Computed values

At the HSE06//r²SCAN+rVV10 level, the reaction F(g) → F(surface) on F/GaN(10$\bar{1}$0) with 8.1 F atoms nm⁻² adsorbed on the originally clean surface (simulation cell with a 0.99 nm² cross-section parallel to the surface) (remark: not checked against measurements; a rebuilt layer, which a real surface needn't reach) shows a mean ΔE$_{rxn}$ from zero up to this coverage of -4.21 eV.